{"formula": "a Si dangling bond (backed by two Si and one O) with added NH2 near the interface of La-doped HfO2/SiO2 on Si(001)", "case": "0.4 Å into the Si from interface 4, the lower (001) face of Si against SiO2", "xc": "HISS", "remark": "one site in one model; the site was built around H, so may be tight; a lower structure may be missing; its depth differs with its charge; not checked against measurements", "E_bind (>0 = bound) relative to free NH2•, charge 0 before and after [eV]": 4.46, "binding energy relative to the gas-phase NH2 radical (positive when bound), Fermi energy at the VBM of Si [eV]": 4.08, "binding energy relative to an isolated NH2 radical (positive if bound), E_F at the middle of the Si gap [eV]": 4.46, "E_b (>0 bound, free NH2 radical reference) with E_F at the CBM of Si [eV]": 4.46}
{"formula": "Si0.5Ge0.5(100)-(2×1), with one H on each dimer atom", "case": "etch step Cl2(g) → Cl (on the site's neighbour Ge) + Cl (on the site's own Si), with the surface's Si-Ge parted (the first reaction of Cl2 near the Si-Si back bond of (*Ge)(*GeH)(*Si)SiH), at a site with one Si that starts bonded to H at 1.49, Si at 2.36, Ge at 2.40 and Ge at 2.45 Å, 1.22 nm² cell", "xc": "r2SCAN+rVV10", "remark": "one random arrangement of the alloy", "TS bond distance of the Cl–Cl bond cleaved in the reaction [Å]": 2.28}
{"formula": "a-Ga-Zn-O (cation ratio Ga:Zn = 5:1)", "case": "Ga atom (bonded to 6 O; 3.78 Å from the defect) at interstitial H (charge -1; as a hydroxyl; nearest metals Ga at 2.3 Å, Ga at 2.4 Å, Ga at 2.6 Å, Zn at 2.7 Å and Ga at 3.1 Å)", "xc": "LAK on r2SCAN geometries", "remark": "such values missed their lab check; a learned potential made the glass; metals trap two of the electrons", "nuclear quadrupole coupling constant C_Q of ⁷¹Ga [MHz]": -16.7}
{"formula": "O_i near the SiO2/Si3N4 interface", "case": "1.5 Å into the amorphous Si3N4 from interface 2, bonded to 3 Si at charge +2, bonded to 2 Si at charge -2", "xc": "TASK", "remark": "one site in one model; includes a wider rearrangement of the stack; the defect moves or rebonds away from this site; the same calculation in HSE06 missed its lab check", "effective correlation energy U (negative for negative-U behavior), charge state +1 [eV]": 0.37}
{"formula": "Si (silicon)", "case": "nearest-neighbor S(Si)–B(Si) pair, net spin 0 μB at charge +1 and 1 μB at charge 0", "xc": "HISS", "remark": "such barriers missed their lab check, and real ones can be far lower", "electron capture barrier from Marcus theory (initial charge state +1) [eV]": 0.21}
{"formula": "cassiterite (tin dioxide)", "case": "In(Sn) center, net spin 2 μB at charge +1 and 1 μB at charge 0", "xc": "HISS", "remark": "such values missed their lab check", "free-to-bound emission linewidth at 0 K (electron capture in charge state +1) [eV]": 0.54}
{"formula": "Al (aluminum)", "sg": "No. 225", "case": "interstitial H paired with Ru substituting for Al, 108-site supercell, 1.68 Å apart, sharing 4 host neighbours, H beside 5 Al", "xc": "PBEsol on rescaled r2SCAN geometries", "remark": "not checked against measurements", "pair binding energy (positive when binding is favorable) [eV]": 0.019}
{"formula": "the product complex of the gas-phase protolysis Ir(cod)Cp + N2H4 → Ir(NH2NH)(cod) + CpH", "case": "singlet; cod: 1,5-cyclooctadiene", "xc": "ωB97X-D3(BJ)", "separation of the hydrogen and carbon atoms between which the reaction forms a bond [Å]": 1.10, "Mayer bond order (MBO) of the H–C bond created during the reaction": 0.92}
{"formula": "rhombohedral Bi2Se3", "sg": "R-3m", "case": "interstitial C", "xc": "r2SCAN+rVV10", "shortest C–Se bond length, q = +4 [Å]": 1.85, "shortest C–Se bond length, q = +3 [Å]": 1.87, "shortest C–Se bond length, q = +2 [Å]": 1.74, "shortest C–Se bond length, q = +1 [Å]": 1.78, "shortest C–Se bond length, q = 0 [Å]": 1.83, "shortest C–Se bond length, q = -2 [Å]": 1.91}
{"formula": "a regular Ge-Ge bond with added O near the interface of GeO2 on Ge(001)", "case": "1.1 Å into the Ge from interface 1", "xc": "DFT-r2SCAN", "remark": "one site in one model; one charge is only metastable; the same calculation in HSE06 missed its lab check", "ε(0/-2) − E_VBM, Ge [eV]": 0.99}
{"formula": "reaction Si3H8* → SiH3SiHSiH3* + H* on Si-terminated CoSi2(111) precovered with 2.7 Me-amd per nm²", "case": "1.49 nm² cell, Me-amd: N,N'-dimethylacetamidinate", "xc": "harmonic transition-state theory on optB88-vdW//rev-vdW-DF2", "remark": "the same calculation in rev-vdW-DF2 missed its lab check on clean surfaces' barriers; the layer has a lower arrangement that the search missed; the surface itself rearranges; the layer rearranges into a higher form than its reference, and a lower one may exist", "lg(k_fwd/s⁻¹) at 200 °C": 6.4, "lg(k_fwd/s⁻¹) at 300 °C": 7.4, "lg(k_fwd/s⁻¹) at 400 °C": 8.1, "log₁₀ of the reaction probability per gas-surface collision at 300 °C, without blocking by the layer": -3.7}
{"formula": "bare Rh(111)", "case": "recoil ejection of Rh from the surface, kick along the outward normal to the Rh atom, which has 9 Rh-Rh bonds to the surface and is outermost, 0.75 nm² cell at 0 K, one trajectory after a recoil of 7.48 eV", "xc": "r2SCAN molecular dynamics", "normal translational energy E_n of Rh at time 145.73 fs [eV]": 0.87, "normal translational energy E_n of Rh at time 187.73 fs [eV]": 0.57, "normal translational energy E_n of Rh at time 241.73 fs [eV]": 0.42}
{"formula": "the gas-phase protolysis SiBr2Cl2 + HCl → SiBrCl3 + HBr", "xc": "transition-state theory with Eckart tunneling on ωB97M-V//ωB97X-D3(BJ)", "remark": "this method missed its lab check on rates", "log10 of the ratio of reaction rate to collision rate at 100 °C in the high-pressure limit": -27.2, "log10 of the ratio of reaction rate to collision rate at 200 °C in the high-pressure limit": -22.3, "log10 of the ratio of reaction rate to collision rate at 300 °C in the high-pressure limit": -19.0, "log10 of the ratio of reaction rate to collision rate at 400 °C in the high-pressure limit": -16.8}
{"formula": "bare In0.5Ga0.5As(110)", "case": "recoil ejection of As from the surface, kick 25° from the outward normal at a random open azimuth to the As atom, which has 2 As-In and 1 As-Ga bonds to the surface and is outermost, 1.46 nm² cell at 0 K", "xc": "r2SCAN molecular dynamics", "remark": "not checked against measurements; from the kinematics of one elastic head-on hit from behind, so not a sputtering threshold", "minimum He projectile energy E_min for the threshold recoil [eV]": 39.3, "minimum Ne projectile energy E_min for the threshold recoil [eV]": 11.3, "minimum Ar projectile energy E_min for the threshold recoil [eV]": 8.33, "minimum Kr projectile energy E_min for the threshold recoil [eV]": 7.58, "minimum Xe projectile energy E_min for the threshold recoil [eV]": 8.17, "electron beam energy at the knock-on threshold [keV]": 214}
{"formula": "gas-phase oxidative addition Cu(acac) + N2H4 → Cu(acac)(NH2)2", "case": "acac: acetylacetonate", "xc": "transition-state theory with Eckart tunneling on PW6B95-D3(BJ)//ωB97X-D3(BJ)", "remark": "the same calculation in ωB97M-V missed its lab check on rates; spin-contaminated; may be far slower at low pressure; the pair may be trapped as a complex", "log10 of the bimolecular rate constant in cm³/(molecule·s) at 100 °C (high-pressure limit)": -19.7, "log10 of the bimolecular rate constant in cm³/(molecule·s) at 200 °C (high-pressure limit)": -18.5, "log10 of the bimolecular rate constant in cm³/(molecule·s) at 300 °C (high-pressure limit)": -17.7, "log10 of the bimolecular rate constant in cm³/(molecule·s) at 400 °C (high-pressure limit)": -17.1}
{"formula": "aminated monoclinic HfO2(001), with 3.8 bridging NH2 and 3.8 bridging OH per nm², then modified (NH2 replaced by Br: 2.8 per nm²)", "case": "recoil ejection of Br from the surface, kick along the outward normal to the Br atom, which has 2 Br-Hf bonds to the surface and lies 0.15 Å below the highest atom, 1.06 nm² cell at 0 K", "xc": "r2SCAN molecular dynamics", "remark": "not checked against measurements", "estimated kinetic energy remaining in the outward motion of Br once free of the surface, given a recoil of 6.313 eV [eV]": 0.42, "estimated kinetic energy remaining in the outward motion of Br once free of the surface, given a recoil of 7.209 eV [eV]": 1.34}
{"formula": "NaCl-type SrO with 1 Ba substituted for Sr per 16 formula units", "case": "stress-free", "xc": "DFT (LDA)", "remark": "not checked against measurements", "energy relative to 0.937 rock-salt SrO + 0.063 rock-salt BaO [meV per formula unit]": 14.8}
{"formula": "amorphous In-Zn oxide (In:Zn = 1:2)", "case": "O atom (bonded to 3 In and 1 Zn; 3.16 Å from the defect) at an O vacancy holding two H (charge 0; as two H on metals; the missing O was bonded to 2 In and 2 Zn; nearest metals In at 2.1 Å, Zn at 2.2 Å, Zn at 2.4 Å, In at 2.8 Å and Zn at 3.0 Å)", "xc": "DFT-r2SCAN", "remark": "such values missed their lab check; a learned potential made the glass; includes a lasting rearrangement of the glass; the sign means little, as η is near 1", "¹⁷O C_Q [MHz]": 2.18, "EFG asymmetry parameter η": 0.91}
{"formula": "cubic Y2O3", "sg": "Ia-3", "case": "interstitial Ni", "xc": "DD-RSH-CAM", "remark": "a lower state may be missing; less sure for a partly filled d or f shell; a charge may not be stable; the carriers may be the host's own; the host's gap may be too wide; this method missed its lab check", "(4+/3+) CTL above the VBM [eV]": 0.64, "(4+/3+) CTL below the CBM [eV]": 6.44, "(3+/2+) CTL above the VBM [eV]": 0.80, "(3+/2+) CTL below the CBM [eV]": 6.28, "(0/1-) CTL above the VBM [eV]": 6.06, "(0/1-) CTL below the CBM [eV]": 1.03}
{"formula": "a single Sn adatom at a close-packed step of V(110)", "xc": "r2SCAN+rVV10", "remark": "this method missed its lab check on metal adatoms", "step-foot adsorption energy, E_ads = E(slab+atom) − E(slab) − E(atom) [eV]": -4.961}
{"formula": "4H-silicon carbide", "case": "nearest-neighbor Ti(Si)–S(C) pair, 4H polytype, charge +1, spin 1/2, on the quasi-cubic site of C and the quasi-cubic site of Si, about Cs symmetry, nucleus: C with 3 Si at 1.83 to 1.84 Å and 1 Ti at 2.04 Å, 2.04 Å from the atom with the most spin, mean of 2 alike", "xc": "DFT-HSE06", "remark": "not fully relaxed", "carbon-13 contact hyperfine coupling [MHz]": -8.18, "¹³C anisotropic hyperfine parameter b (A∥ = a + 2b) [MHz]": 2.39, "Voronoi spin population of the atom [electrons]": 0.026, "integrated s spin density inside the atomic PAW sphere [electrons]": -0.001, "net p-electron spin within the atom's projector augmented-wave sphere [electrons]": 0.003}
{"formula": "Ge4 S3 Se1", "sg": "No. 2", "case": "K(i) center, an ordered alloy", "xc": "DFT-HSE06", "remark": "the guest may have taken a host atom's site; this charge state isn't settled", "shortest K–S bond length, q = +1 [Å]": 2.97, "shortest K–S bond length, q = 0 [Å]": 3.00, "shortest K–S bond length, q = -1 [Å]": 3.00}
{"formula": "amorphous In-Zn oxide (In:Zn = 2:1)", "case": "In atom (bonded to 5 O; to 4 O without the defect; 2.83 Å from the defect) at interstitial H (charge -1; as a hydroxyl; nearest metals In at 2.6 Å, In at 2.8 Å, In at 2.8 Å, In at 2.8 Å and In at 3.2 Å)", "xc": "HSE06 on r2SCAN geometries", "remark": "such values missed their lab check, which had only other elements; a learned potential made the glass; it may ionize in a larger cell; metals trap two of the electrons, and in HSE06 such forms are almost never as stable as charge +1; includes a lasting rearrangement of the glass", "¹¹⁵In C_Q [MHz]": -258}
{"formula": "As vacancy complexed with 2 F near the Al2O3/As-terminated GaAs(001) heterointerface", "case": "0.7 Å into the GaAs from interface 1, the upper As-terminated (001) face of GaAs against Al2O3", "xc": "DFT-HSE06", "remark": "one site in one model; the defect moves or rebonds away from this site; includes a wider rearrangement of the stack; not checked against measurements", "binding energy (positive if bound) relative to 2 separate atoms of interstitial F 8.9 Å into the GaAs (Fermi level at the VBM of GaAs) [eV]": 7.80}
{"formula": "gas-phase formation of In(CH3CH2O)(CH3)2 and CH4 from In(CH3)3 and CH3CH2OH by protonolysis", "xc": "PBE0-D3(BJ)//ωB97X-D3(BJ)", "298 K reaction enthalpy [kJ/mol]": -68.4}
{"formula": "initially bare anatase TiO2(001), after adsorbing 1.6 HBr per nm²", "case": "1.28 nm² cell", "xc": "r2SCAN+rVV10", "remark": "a rebuilt layer, which a real surface needn't reach; from a provisional projection; the starting surface has a lower form", "Br-Ti ICOHP (avg.), added Br attached to 1 Ti [eV]": -3.50, "mean Br-Ti bond order (ICOBI) for added Br bonded to 1 Ti": 0.76}
{"formula": "reaction Al(Me-amd)Cl* → AlCl* + Me-amd* on Al/Cu-terminated θ-CuAl2(101)", "case": "Me-amd: N,N'-dimethylacetamidinate", "xc": "harmonic transition-state theory on r2SCAN+rVV10//rev-vdW-DF2", "remark": "the same calculation in rev-vdW-DF2 missed its lab check on barriers; the surface itself rearranges; DFT didn't follow the whole path", "lg(k_fwd/s⁻¹) at 200 °C": 4.6, "lg(k_fwd/s⁻¹) at 300 °C": 5.7, "lg(k_fwd/s⁻¹) at 400 °C": 6.5, "base-10 logarithm of the per-site reverse rate constant in s⁻¹ at 300 °C and unit coverages": 10.2}
{"formula": "H-terminated In0.5Ga0.5P(001)-(2×2)", "case": "band of the umbrella of CH3 bonded to Zn (one mode per cell) at the reacting site after the step Zn(CH3)2(g) + H* → ZnCH3* + CH4(g) (at a surface P atom; with one H on each dimer), 1.3 nm² cell", "xc": "DFT-PBEsol", "remark": "not checked against measurements; the product may have lower forms", "infrared intensity per cell for polarization perpendicular to the surface [km/mol]": 0.3}
{"formula": "amorphous InGaZnO_x (In/Ga/Zn molar ratio 5/1/6)", "case": "O atom (bonded to 2 In and 2 Zn; 3.92 Å from the defect) at interstitial H (charge -1; as H on metal; nearest metals Zn at 1.7 Å, In at 1.9 Å, Zn at 2.2 Å, Zn at 3.3 Å and In at 3.5 Å)", "xc": "DFT-r2SCAN", "remark": "not checked against measurements; a learned potential made the glass; usually not the lowest form at this charge; without the cell's charged background, about 0.2 eV higher per unit of positive charge; with the core hole its sign may differ", "O 1s binding energy shift in the initial-state approximation, relative to the O mean in the pristine film [eV]": -0.01, "initial-state chemical shift of the O 1s XPS binding energy from the same atom's defect-free value [eV]": -0.05}
{"formula": "the aqueous cleavage of the Ti-N bond of Ti(OOH)(OH)2-NHTi(OH)3 (a cluster model of titanium nitride in peroxide) by HF", "case": "3 further explicit waters, etchant at 1 mol/L, a path on which the metal first binds the new group", "xc": "ωB97M-V/SMD//B3LYP-D4", "remark": "this method missed its lab check; the change with temperature is unreliable; the metal has fewer neighbors than in many solids, so may react far more easily than its film; the metal may hold too few waters; ωB97M-V's barriers on metals are below measured ones; forms with a further bridge, which can be much lower, were left out", "maximum Gibbs energy rise from the reactants or any minimum to a later transition state at 80 °C [kJ/mol]": 24.5, "decadic logarithm of the Eyring–Polanyi rate per bond in s⁻¹ at 80 °C with etchant at 1 mol dm⁻³": 9.3}
{"formula": "corundum (alumina)", "case": "Ge(Al) center, net spin 0 μB at charge -1 and 1 μB at charge -2", "xc": "DD-r2SCAN", "remark": "one charge is never the lowest (negative U); such values missed their lab check", "PL band width W(0 K) for hole capture by the -2 state [eV]": 0.62}
{"formula": "amorphous InGaZnO_x (In/Ga/Zn molar ratio 2/1/2)", "case": "Ga atom (bonded to 5 O; to 4 O without the defect; 2.77 Å from the defect) at an O vacancy holding one H (charge +1; as H on metal; the missing O was bonded to 2 Ga and 1 Zn; nearest metals Ga at 1.7 Å, Zn at 2.1 Å, Ga at 2.8 Å, Zn at 2.9 Å and In at 3.4 Å)", "xc": "LAK on r2SCAN geometries", "remark": "such values missed their lab check; a learned potential made the glass; includes a lasting rearrangement of the glass; the sign means little, as η is near 1", "nuclear quadrupole coupling constant C_Q of ⁷¹Ga [MHz]": -22.4}